DFT results

amorphous Ga-Zn oxide (Ga:Zn = 1:5), Ga atom (bonded to 4 O; 3.97 Å from the defect) at interstitial H (charge -1; as H on metal; nearest metals Zn at 1.7 Å, Zn at 1.8 Å, Zn at 2.8 Å, Zn at 3.3 Å and Zn at 3.4 Å) | r2SCAN meta-GGA (remark: such values missed their lab check; a learned potential made the glass; usually not the lowest form at this charge) | ⁷¹Ga QCC (C_Q): 13.0 MHz | quadrupolar asymmetry: 0.41
indium gallium oxide (amorphous, 1 In per 2 Ga), Ga atom (bonded to 5 O; 3.36 Å from the defect) at an O vacancy holding one H (charge +1; as H on metal; the missing O was bonded to 1 In and 3 Ga; nearest metals Ga at 1.9 Å, Ga at 1.9 Å, Ga at 2.2 Å, In at 2.3 Å and Ga at 3.4 Å) | r2SCAN meta-GGA (remark: such values missed their lab check; a learned potential made the glass) | ⁷¹Ga QCC (C_Q): 14.6 MHz | quadrupolar asymmetry: 0.68
amorphous In-Ga-Zn-O (In:Ga:Zn = 1:4:1), Ga atom (bonded to 4 O; 3.75 Å from the defect) at an O vacancy (charge +2; the missing O was bonded to 2 Ga and 1 Zn; nearest metals Ga at 2.3 Å, Zn at 2.4 Å, Ga at 2.6 Å, Ga at 3.5 Å and Ga at 3.6 Å) | LAK on r2SCAN geometries (remark: such values missed their lab check; a learned potential made the glass) | ⁷¹Ga QCC (C_Q): 11.3 MHz
amorphous In-Ga-Zn oxide (In:Ga:Zn = 2:3:1), Ga atom (bonded to 5 O at 1.85 to 2.32 Å), defect-free, quenched sample 4 | HSE06 on r2SCAN geometries (remark: such values missed their lab check; a learned potential made the glass) | ⁷¹Ga QCC (C_Q): 21.8 MHz